Task: estimate the ωB97M-V/SMD//B3LYP-D4 with 12 explicit outer waters result for the aqueous equilibrium [Co(H2O)6]³⁺ + F⁻ ⇌ [CoF(H2O)5]²⁺ + H2O (remark: this method missed its lab check; the method's mean absolute error on like measurements is 1.8 log units).
Answer: decadic logarithm of the complexation constant at 25 °C 4.8 and ΔrG° at 25 °C -27.1 kJ mol⁻¹

Q: What does DLPNO-CCSD(T)/CBS//B3LYP-D4 plus ωB97M-V/SMD solvation with no outer waters give for the aqueous equilibrium [Zn(H2O)6]²⁺ + C3H4N2 ⇌ [Zn(C3H4N2)(H2O)5]²⁺ + H2O (ligand, in any protonation state: pyrazole) (remark: the same calculation in ωB97M-V/SMD missed its lab check; the method's mean absolute error on like measurements is 9.5 log units)?
A: The decadic logarithm of the complexation constant at 25 °C is 1.8.

Task: estimate the ωB97M-V/C-PCM//B3LYP-D4 with no outer waters result for the aqueous ligand substitution [SbCl5(H2O)] + Cl⁻ → [SbCl6]⁻ + H2O (remark: the same calculation in ωB97M-V/SMD missed its lab check).
Answer: decadic logarithm of the complexation constant at 25 °C 11.8

Q: What does PBE0-D3(BJ)/SMD//B3LYP-D4 with no outer waters give for the displacement of 2 H2O from [Cu(C2H7NO)(H2O)4]²⁺(aq) by C2H7NO(aq) to form [Cu(C2H7NO)2(H2O)2]²⁺(aq) (ligand, in any protonation state: ethanolamine) (remark: the same calculation in ωB97M-V/SMD missed its lab check; the method's mean absolute error on like measurements is 8.8 log units)?
A: The decadic logarithm of the complexation constant at 25 °C is 8.8.